- MgSO3·5H2O [P1, No. 1]: r2SCAN+rVV10 mass per unit volume 1.92 g/cm^3, energy relative to competing phases 30 meV/atom, cohesive energy (E_coh) 3.88 eV atom⁻¹
- In6W5O24 [P2, No. 3]: r2SCAN mass per unit volume 7.67 g/cm^3, cohesive energy (E_coh) 5.54 eV atom⁻¹
- Tl2HgSiTe4 [C222, No. 21]: r2SCAN+rVV10 mass per unit volume 7.33 g/cm^3, energy relative to competing phases 46 meV/atom, cohesive energy (E_coh) 2.75 eV atom⁻¹; vs experiment: Tl2HgSiTe4 (tetragonal, I-42m): density = 7.687 g/cm³ (X-ray density)
- SrCO3 [R3m, No. 160]: r2SCAN mass per unit volume 3.82 g/cm^3; vs experiment: SrCO3 (strontianite, Pnma): density = 3.72 g/cm³ (specific gravity)
- Ce2UO6 [P-3m1, No. 164]: r2SCAN mass per unit volume 8.35 g/cm^3, energy relative to competing phases -9 meV/atom, cohesive energy (E_coh) 7.14 eV atom⁻¹, N(E_F) 0.66 per eV per atom
- Pb6Te5I2 [P-1, No. 2]: r2SCAN+rVV10 mass per unit volume 7.36 g/cm^3, energy relative to competing phases 31 meV/atom, cohesive energy (E_coh) 3.13 eV atom⁻¹
- MnPtReO7 [C2/m, No. 12]: r2SCAN mass per unit volume 7.35 g/cm^3, energy relative to competing phases 100 meV/atom, cohesive energy (E_coh) 5.04 eV atom⁻¹
- Gd2FeTe4 [Fd-3m, No. 227]: r2SCAN mass per unit volume 6.12 g/cm^3, energy relative to competing phases 105 meV/atom, cohesive energy (E_coh) 4.23 eV atom⁻¹
- NaBaNbTcO6 [F-43m]: r2SCAN mass per unit volume 5.83 g/cm^3, cohesive energy (E_coh) 5.85 eV atom⁻¹
- NbS4 [P2/m, No. 10]: r2SCAN+rVV10 mass per unit volume 3.26 g/cm^3, cohesive energy (E_coh) 4.55 eV atom⁻¹; vs experiment: NbS4 (amorphous): density = 3.38 g/cm³ (mechanochemically prepared powder, gas pycnometry)
- NiCr3O6 [R3]: r2SCAN+U mass per unit volume 5.36 g/cm^3, energy relative to competing phases 29 meV/atom, N(E_F) 0.20 per eV per atom
- USbP [P4/nmm]: r2SCAN mass per unit volume 9.14 g/cm^3, energy relative to competing phases 86 meV/atom, cohesive energy (E_coh) 4.61 eV atom⁻¹, N(E_F) 0.29 per eV per atom
- MgZn8P6 [C2/m, No. 12], non-spin-polarized: r2SCAN mass per unit volume 4.67 g/cm^3, cohesive energy (E_coh) 2.51 eV atom⁻¹
- Ra2ScPaO6 [Fm-3m, No. 225]: PBE mass per unit volume 8.36 g/cm^3, cohesive energy (E_coh) 6.53 eV atom⁻¹
- CuB2PS2 [I-4m2, No. 119]: PBE mass per unit volume 3.68 g/cm^3, energy relative to competing phases 81 meV/atom, cohesive energy (E_coh) 4.56 eV atom⁻¹
- In(TeO3)Cl [P21/c, No. 14]: r2SCAN+rVV10 mass per unit volume 5.51 g/cm^3, energy relative to competing phases -24 meV/atom, cohesive energy (E_coh) 3.97 eV atom⁻¹
- Y3Ni2Zn2Si4 [C2/m, No. 12]: r2SCAN mass per unit volume 5.63 g/cm^3, energy relative to competing phases 39 meV/atom, cohesive energy (E_coh) 4.69 eV atom⁻¹, N(E_F) 0.26 per eV per atom
- NiFeOF3 [P-421m, No. 113]: r2SCAN+U mass per unit volume 4.68 g/cm^3, energy relative to competing phases 43 meV/atom
- CrSeBr [Pmmn, No. 59]: r2SCAN+rVV10 mass per unit volume 4.94 g/cm^3, energy relative to competing phases 9 meV/atom, cohesive energy (E_coh) 3.59 eV atom⁻¹
- Yb2NiSi [Amm2, No. 38]: PBE mass per unit volume 8.33 g/cm^3, energy relative to competing phases 28 meV/atom, cohesive energy (E_coh) 3.67 eV atom⁻¹, N(E_F) 1.23 per eV per atom
- TaCo3 [I4/mmm, No. 139]: r2SCAN mass per unit volume 12.27 g/cm^3, energy relative to competing phases 76 meV/atom, cohesive energy (E_coh) 5.56 eV atom⁻¹, N(E_F) 0.86 per eV per atom; vs experiment: TaCo3 (α, Cu3Au type, Pm-3m): density = 12.25 g/cm³ (X-ray density, metastable phase, X-ray diffraction)
- Rb4Tl3In3 [Imm2, No. 44]: r2SCAN+rVV10 mass per unit volume 5.77 g/cm^3, cohesive energy (E_coh) 2.04 eV atom⁻¹, N(E_F) 0.017 per eV per atom
- CaFeO(AsO4) [C2/c]: r2SCAN+U mass per unit volume 4.28 g/cm^3, energy relative to competing phases 12 meV/atom
- Fe2MnGa [Cmcm, No. 63]: r2SCAN mass per unit volume 7.67 g/cm^3, cohesive energy (E_coh) 3.96 eV atom⁻¹, N(E_F) 0.55 per eV per atom
- Li2CN2 [I4/mmm, No. 139]: r2SCAN mass per unit volume 1.53 g/cm^3, energy relative to competing phases -367 meV/atom, cohesive energy (E_coh) 4.83 eV atom⁻¹; vs experiment: density = 1.51 g/cm³ (tetragonal)
- BaAcPaTiO6 [R3, No. 146]: r2SCAN mass per unit volume 8.09 g/cm^3, cohesive energy (E_coh) 6.80 eV atom⁻¹
- Ba2BiFeO6 [Fm-3m, No. 225]: r2SCAN+U mass per unit volume 7.47 g/cm^3, energy relative to competing phases -26 meV/atom
- Sr2NiTaO6 [R-3]: r2SCAN+U mass per unit volume 7.01 g/cm^3, energy relative to competing phases 26 meV/atom
- Mn2SbAs [Pnma]: r2SCAN mass per unit volume 6.51 g/cm^3, energy relative to competing phases 32 meV/atom, cohesive energy (E_coh) 3.28 eV atom⁻¹, N(E_F) 0.41 per eV per atom
- Cs3Hg2MnCl9 [R-3m, No. 166]: r2SCAN+U+rVV10 mass per unit volume 4.42 g/cm^3, energy relative to competing phases 13 meV/atom
- CsKRh2Te4 [R-3m]: r2SCAN mass per unit volume 6.23 g/cm^3, cohesive energy (E_coh) 3.41 eV atom⁻¹
- Cr4Ge2O9 [C2/m, No. 12]: r2SCAN+U mass per unit volume 4.70 g/cm^3, energy relative to competing phases 34 meV/atom